First-principles data

BaNd2NiO5 [Immm] by HSE06 (remark: 4f levels left out) -> calculated band-gap energy 3.5 eV